Simulation summary

| crystal | symmetry | system | method | atomic magnetic moment of tin [μ_B] | Ω_rel [Å³] | shortest tin-boron distance [Å] | shortest tin-zirconium distance [Å] |
|---|---|---|---|---|---|---|---|
| hexagonal zirconium boride | P6/mmm | added Sn atom, occupying a B site after displacing its B atom | r2SCAN | 0 | 32.2 | 2.13 | 2.68 |